With HSE06-D3(BJ)//r2SCAN+rVV10, we obtain for the reaction O-H* + NiCp2 → O-Ni(C5H5)* + CpH (first ligand exchange) on hydroxylated monoclinic HfO2(-111) with 2.3×10¹⁴ cm⁻² terminal and 2.3×10¹⁴ cm⁻² bridging OH groups (1.31 nm² cell) (remark: not checked against measurements) an adsorption energy of the reactant before it reacts (negative values mean binding) of -0.97 eV, an energy change from the separated reactants to the separated products, at the energetically preferred site found of -0.10 eV and an E_rxn with the gaseous product still adsorbed, relative to the separated reactants of -0.50 eV. With RPBE-D3//r2SCAN+rVV10, we obtain for atomic Br on bare m-ZrO2 (-111) (coverage 0.75 per nm²) (remark: not checked against measurements) an E_ads (negative for stable adsorption) of -0.99 eV and an E_ad referenced to 0.5 Br2 of 0.13 eV. With PBEsol on HSE06 geometries, we obtain for a hydrogen–silicon defect pair (H_i–Si_Ga) in gallium monoarsenide (charge +1, spin 1/2, about C3v symmetry, nucleus: Ga with 4 As at 2.43 to 2.45 Å, 2.43 Å from the atom with the most spin, mean of 3 alike) (remark: this charge is never the stable one) a ∫(ρ↑ − ρ↓) dV over the atom's Voronoi cell of 0.008 electrons. With RPBE, we obtain for H transport along the coincidence interface of Rh(111) with TaN(0001) of WC type, Ta-terminated (matched at 16:13 surface cells, rotated by 13.9°, TaN strained by 1.5% and 1.5%) (remark: the same calculation in r2SCAN missed its lab check; an idealized interface) a segregation energy relative to the most stable site in bulk Rh (negative = favourable) of -0.41 eV.